[HSEsol] BiPO4 (Cmcm), (100) surface, 7.0 Å film: E_vac − E_CBM = 1.79 eV
[DFT (PBEsol)] ZrS2, (001)-cut slab, ~13 Å thick: E_vac − E_CBM = 5.42 eV
[HSE12+SOC] Al3InP2As2 (R3m), (11-20) surface, 8.0 Å thick film: E_vac − E_CBM = 3.89 eV
[hybrid DFT (HSE06)] Ag2PbBr4 (C2/m), (110) surface, 12.7 Å film: E_vac − E_CBM = 3.31 eV
[HSE06+D3(BJ)] Ga6Te4SeS (Cm), free-standing 2D crystal, 2 ML (remark: doubtful): E_vac − E_CBM = 3.60 eV
[hybrid DFT (HSE06)] AuCs5As2 (R-3m), (11-20) surface, 15.3 Å thick film: E_vac − E_CBM = 1.55 eV
[PBEsol+U] InCuSrS3 (P21/m), (010) surface, 7.8 Å thick film: E_vac − E_CBM = 3.42 eV
[r2SCAN+D4] ordered Hg0.5Zn0.5O (R-3m), (11-20) surface, 6.4 Å thick film: E_vac − E_CBM = 4.17 eV
[hybrid DFT (HSE06)] CdNaRbO2 (C2/c), (001) surface, 4.8 Å thick film: E_vac − E_CBM = 1.24 eV
[DFT (r2SCAN)] pyrite-type SiN2, (001) surface, 6.7 Å thick film: E_vac − E_CBM = 2.34 eV
[DFT (PBEsol)] Ru2NaKO6 (C2/c), (001) surface, 6.8 Å thick film (remark: not the ground state): E_vac − E_CBM = 4.00 eV
[WC] MgHg3ZnTe5 (R3m), (11-20) surface, 4.5 Å film: E_vac − E_CBM = 3.35 eV
[hybrid DFT (HSE06)] ordered In0.6Ga0.4P (Imm2), (100) surface, 8.0 Å thick film: E_vac − E_CBM = 3.80 eV
[HISS] RbCl2 (I4/mmm), (100) surface, 11.2 Å film: E_vac − E_CBM = 2.75 eV
[HISS] ordered In0.5Ga0.5F3 (R-3), (11-20) surface, 10.3 Å thick film: E_vac − E_CBM = 5.41 eV
[DFT (r2SCAN)] InBi3Te6 (Cmc21), (010) surface, 7.6 Å thick film: E_vac − E_CBM = 4.33 eV